Calculated properties

ordered NbSe1.5Te0.5 (space group P3m1)
functional: PBE
density of states within about 0.4 eV of the Fermi level: 0.633 states/eV per atom

Mo2CrN3 (space group Cmc21), -1.2% biaxial strain in the (001) plane
functional: AM05
density of states within about 0.4 eV of the Fermi level: 0.617 states/eV per atom

ordered Zr0.5Ti0.5Si (space group Pmc2_1)
functional: PBEsol
density of states within about 0.4 eV of the Fermi level: 0.379 states/eV per atom

ordered Al2.5In0.5N2As (space group Cm)
functional: RPBE+D3
density of states within about 0.4 eV of the Fermi level: 0.043 states/eV per atom

Hf5N5O2 (space group C2/m)
functional: vdW-DF2
density of states within about 0.4 eV of the Fermi level: 0.125 states/eV per atom

Ti5Mo2C3N4 (space group Imm2), -3% biaxial strain in the (100) plane
functional: PBEsol
remark: doubtful: the average over energy may be far from the value at the Fermi level itself, and can even change the other way
density of states within about 0.4 eV of the Fermi level: 0.378 states/eV per atom

LuFe6Ge3Si3 (space group P-6m2), +2.4% uniaxial strain along [0001]
functional: vdW-DF-C09
density of states within about 0.4 eV of the Fermi level: 0.786 states/eV per atom
spin polarisation near the Fermi level: -40.68 %
largest spin moment on one atom: 1.337 μB

Hf5GaSn3 (space group P6_3/mcm)
functional: PBEsol
density of states within about 0.4 eV of the Fermi level: 0.553 states/eV per atom

Hf9W4S (space group P63/mmc), -1% biaxial strain in the (0001) plane
functional: PBEsol
density of states within about 0.4 eV of the Fermi level: 0.834 states/eV per atom
energy relative to the unstrained cell: 2.654 meV/atom
mean in-plane stress, positive in tension: -2.066 GPa

GePtS2Se2 (space group P3m1), -3% biaxial strain in the (0001) plane
functional: PBE+D3(BJ)
remark: doubtful: the average over energy may be far from the value at the Fermi level itself, and can even change the other way
density of states within about 0.4 eV of the Fermi level: 0.178 states/eV per atom

polarite (BiPd), +0.5% uniaxial strain along [100]
functional: PBE
density of states within about 0.4 eV of the Fermi level: 0.471 states/eV per atom
energy relative to the unstrained cell: 0.087 meV/atom
uniaxial stress, positive in tension: 0.214 GPa

MoNbTi2O8 (space group C2/m), -3% biaxial strain in the (010) plane
functional: PBEsol
density of states within about 0.4 eV of the Fermi level: 0.426 states/eV per atom
spin polarisation near the Fermi level: 24.93 %
largest spin moment on one atom: 1.449 μB
energy relative to the unstrained cell: 22.87 meV/atom
mean in-plane stress, positive in tension: -10.99 GPa